First-principles data

1. baddeleyite (ZrO₂), N_O–Mg_Zr complex, charge +2, at a 3-fold site of O, C1 symmetry, local vibrational mode: the highest of 2, mainly a stretch of O-N: r²SCAN (remark: its lab check passed, but had no case like this) Δω_harm (¹⁴N → ¹⁵N at the defect N) -20.6 cm-1, Δω_harm (¹⁶O → ¹⁸O at an O site 1.31 Å from the defect N) -25.2 cm-1
2. theta-Al₂O₃, V_Al–N_O complex, charge +4, at a 3-fold site of O, Cs symmetry, local vibrational mode: the 2nd highest of 3: r²SCAN (remark: its lab check passed, but had no case like this; the structure may be metastable in r2SCAN) Δω_harm (¹⁴N → ¹⁵N at the defect N) -33.9 cm-1
3. monoclinic HfO2 in P21/c, Mg on Hf's site next to S on O's site, charge +4, at a 3-fold site of O, C1 symmetry, local vibrational mode: the highest of 2: r²SCAN (remark: its lab check passed, but had no case like this) harmonic isotope shift for ³²S → ³⁴S at the S atom of the defect -11.0 cm-1
4. wurtzite ZnO, Si_Zn–Li_Zn complex, charge +1, Cs symmetry, local vibrational mode: the 6th highest of 8 found about its light atoms, in a phonon gap: r²SCAN (remark: its lab check passed, but had no case like this; further local modes may be missing) Δω_harm (¹⁶O → ¹⁸O at an O site 1.95 Å from the defect Li) -6.6 cm-1